| formula | symmetry | system | theory | remark | magnetic moment [μB/atom] |
|---|---|---|---|---|---|
| Mo3WCo2Ta3 | No. 146 | - | DFT (PBE) | - | 0.4 |
| (1 1 0)-oriented NbVO4 surface | No. 109 | 9.4 Å thick | WC | - | 0.3 |
| (0 0 1)-oriented Fe2MoB4 surface | No. 71 | 12.5 Å thick | DFT (r2SCAN) | - | 0.4 |
| FeMnB8 | No. 10 | - | DFT (LDA) | - | 0.0 |
| awaruite (FeNi3) | - | (1 1 1) face, 8.2 Å thick | DFT (PBE) | - | 1.2 |
| Fe | - | (110) film, thickness ≈ 8 Å, Ru substituted for the outermost Fe | DFT (LDA) | - | 1.3 |
| (1 1 1)-oriented CeB6 surface | No. 221 | 4.7 Å thick | DFT (PBEsol) | - | 0.1 |
| rhombohedral CrCl3 | - | sheet, number of layers: 2 | LAK | - | 0.8 |
| HoY3N4 | No. 221 | - | HSEsol | - | 0.5 |
| ReCrCa2O6 | No. 225 | - | PW91 | doubtful | 0.1 |
| (1 0 0)-oriented CoRuSi2 surface | No. 4 | 13.8 Å thick | DFT (LDA) | - | 0.1 |
| Co2Pd | No. 164 | - | LDA (VWN) | - | 1.2 |
| PtCo | - | (110) film, thickness ≈ 11 Å, Pd substituted for the outermost Pt | DFT (PBE) | - | 1.1 |
| (1 0 0)-oriented NiCoFe surface | No. 107 | 6.1 Å thick | revPBE | - | 1.7 |
| FeCo | - | (110) film, around 10 Å in thickness | DFT (r2SCAN) | - | 2.4 |
| CrLiSSe | No. 160 | - | DFT (r2SCAN) | - | 0.8 |
| (0 0 1)-oriented Fe2Si surface | No. 139 | 17.6 Å thick | DFT (PBEsol) | - | 0.9 |
| NiPd | No. 166 | - | DFT (PBEsol) | doubtful: the k-mesh, or the interpolation on it, may be too coarse | 0.5 |
| (1 1 1)-oriented Pt3V surface | No. 221 | 9.0 Å thick | DFT (LDA) | - | 0.2 |
| NiLaC2 | - | (010) film, roughly 9 angstroms thick, using the ordered phase's crystallographic axes, outermost carbon atoms replaced by silicon | DFT (PBEsol) | - | 0.1 |
| PrCdMg2 | No. 225 | - | DFT (PBEsol) | - | 0.6 |
| ordered TiCl1.5Br1.5 | No. 8 | sheet, 1 monolayer | optB88-vdW | - | 0.2 |
| AlCr3O4Cl4 | No. 38 | sheet, 1 monolayer | DFT (r2SCAN) | - | 0.8 |
| (1 1 0)-oriented face-centered cubic Co surface | - | 13.7 Å thick | DFT (PBEsol) | - | 1.7 |